Computed values

HSE06 (partly with r²SCAN force constants) + T-matrix and Boltzmann transport gives Ta replacing Zn (Ta_Zn) in GaInZnO₄ (space group R3m) (ordered approximant, net defect charge +3 e, 1×10²⁶ defects/m³, e-ph scattering omitted) (remark: the same calculation in r2SCAN missed its lab check on dopants that give free carriers; the defect's scattering is probably a little low; the real, disordered material conducts heat much less well) a mean phonon-defect scattering rate from the force-constant change alone (0.5 THz) of 0.059 ns⁻¹ and a mean phonon-defect scattering rate from the force-constant change alone (1 THz) of 1.5 ns⁻¹.
r²SCAN + T-matrix and Boltzmann transport predicts that Mo replacing Zn (Mo_Zn) in ZnO (defect conc. 1E20/cm3, q = +2, 2 unpaired e⁻, excl. free-carrier scattering) (remark: this method missed its lab check on dopants that give free carriers; the defect's scattering is probably a little low; leaves out scattering by the defect's spin or reorientation; rough, as an atom is too loosely held to be harmonic; its structure depends on the supercell's size) has a mean phonon-defect scattering rate from the force-constant change alone (1.5 THz) of 91 ns⁻¹, a mean phonon-defect scattering rate from the force-constant change alone (2 THz) of 27 ns⁻¹, a mean phonon-defect scattering rate from the force-constant change alone (3 THz) of 60 ns⁻¹ and a mean phonon-defect scattering rate from the force-constant change alone (4 THz) of 65 ns⁻¹.
PBEsol (partly with r²SCAN force constants) + T-matrix and Boltzmann transport gives F replacing C (F_C) in β-SiC (charge state +2, 1 unpaired electron, free-carrier scattering neglected, defect concentration 1 × 10²⁰ cm⁻³) (remark: the same calculation in r2SCAN missed its lab check on dopants that give free carriers; the defect's scattering is probably a little low; leaves out scattering by the defect's spin or reorientation; from a small supercell, whose images affect the defect strongly; rough, as an atom is too loosely held to be harmonic) a mean phonon-defect scattering rate from the force-constant change alone (2 THz) of 2.6 ns⁻¹, a mean phonon-defect scattering rate from the force-constant change alone (3 THz) of 86 ns⁻¹, a mean phonon-defect scattering rate from the force-constant change alone (4 THz) of 150 ns⁻¹, a mean phonon-defect scattering rate from the force-constant change alone (6 THz) of 55 ns⁻¹, a mean phonon-defect scattering rate from the force-constant change alone (8 THz) of 140 ns⁻¹ and a mean phonon-defect scattering rate from the force-constant change alone (12 THz) of 93 ns⁻¹.
PBEsol (partly with r²SCAN force constants) + T-matrix and Boltzmann transport gives Pd replacing Ga (Pd_Ga) in GaN (charge state 0, 3 unpaired spins, defect concentration 1e20 cm⁻³) (remark: the same calculation in r2SCAN missed its lab check; leaves out scattering by the defect's spin or reorientation) a mean phonon-defect scattering rate from the force-constant change alone (1 THz) of 0.042 ns⁻¹, a mean phonon-defect scattering rate from the force-constant change alone (1.5 THz) of 0.25 ns⁻¹, a mean phonon-defect scattering rate from the force-constant change alone (2 THz) of 1.0 ns⁻¹, a mean phonon-defect scattering rate from the force-constant change alone (3 THz) of 26 ns⁻¹, a mean phonon-defect scattering rate from the force-constant change alone (4 THz) of 71 ns⁻¹ and a mean phonon-defect scattering rate from the force-constant change alone (6 THz) of 44 ns⁻¹.
r²SCAN + T-matrix and Boltzmann transport predicts that P replacing O (P_O) in alpha-Ga₂O₃ (q = +5, P relaxed off-site to a vacancy–interstitial-like geometry, no electron–phonon scattering, defect density 1e20 cm⁻³) (remark: this method missed its lab check on dopants that give free carriers; the defect's scattering is probably a little low) has a mean phonon-defect scattering rate from the force-constant change alone (1.5 THz) of 22 ns⁻¹, a mean phonon-defect scattering rate from the force-constant change alone (2 THz) of 85 ns⁻¹, a mean phonon-defect scattering rate from the force-constant change alone (3 THz) of 400 ns⁻¹, a mean phonon-defect scattering rate from the force-constant change alone (4 THz) of 260 ns⁻¹, a mean phonon-defect scattering rate from the force-constant change alone (6 THz) of 250 ns⁻¹ and a mean phonon-defect scattering rate from the force-constant change alone (8 THz) of 280 ns⁻¹.
r²SCAN + T-matrix and Boltzmann transport gives P in an interstitial position (Pᵢ) in AlN (charge +5, defect conc. 1E20 cm-3, w/o free-carrier scattering) (remark: this method missed its lab check on dopants that give free carriers; the defect's scattering is probably a little low; its structure depends on the supercell's size) a mean phonon-defect scattering rate from the force-constant change alone (2 THz) of 1.3 ns⁻¹, a mean phonon-defect scattering rate from the force-constant change alone (3 THz) of 8.7 ns⁻¹, a mean phonon-defect scattering rate from the force-constant change alone (4 THz) of 38 ns⁻¹, a mean phonon-defect scattering rate from the force-constant change alone (6 THz) of 200 ns⁻¹, a mean phonon-defect scattering rate from the force-constant change alone (8 THz) of 270 ns⁻¹ and a mean phonon-defect scattering rate from the force-constant change alone (12 THz) of 370 ns⁻¹.
r²SCAN + T-matrix and Boltzmann transport predicts that O replacing Ge (O_Ge) in zincblende GeSi (ordered supercell, q = -1, 1 unpaired electron, off-site O (interstitial–vacancy-like), no phonon–carrier scattering, 1×10²⁰ cm⁻³) (remark: this method missed its lab check on dopants that give free carriers; leaves out scattering by the defect's spin or reorientation; the real, disordered material conducts heat much less well) has a mean phonon-defect scattering rate from the force-constant change alone (0.5 THz) of 0.070 ns⁻¹, a mean phonon-defect scattering rate from the force-constant change alone (1 THz) of 1.4 ns⁻¹, a mean phonon-defect scattering rate from the force-constant change alone (1.5 THz) of 13 ns⁻¹, a mean phonon-defect scattering rate from the force-constant change alone (2 THz) of 150 ns⁻¹, a mean phonon-defect scattering rate from the force-constant change alone (3 THz) of 100 ns⁻¹ and a mean phonon-defect scattering rate from the force-constant change alone (4 THz) of 120 ns⁻¹.
HSE06 (partly with r²SCAN force constants) + T-matrix and Boltzmann transport gives As replacing O (As_O) in baddeleyite-type HfO₂ (O site with CN = 3, charge q = +1, As off-site after optimization, akin to a close interstitial–vacancy pair, carrier scattering excluded, defect conc. 1E20/cm³) (remark: the same calculation in r2SCAN missed its lab check on dopants that give free carriers; the defect's scattering is probably a little low; the host's anharmonic force constants fit less well than usual) a mean phonon-defect scattering rate from the force-constant change alone (1.5 THz) of 14 ns⁻¹, a mean phonon-defect scattering rate from the force-constant change alone (2 THz) of 60 ns⁻¹, a mean phonon-defect scattering rate from the force-constant change alone (3 THz) of 83 ns⁻¹, a mean phonon-defect scattering rate from the force-constant change alone (4 THz) of 93 ns⁻¹, a mean phonon-defect scattering rate from the force-constant change alone (6 THz) of 140 ns⁻¹ and a mean phonon-defect scattering rate from the force-constant change alone (8 THz) of 130 ns⁻¹.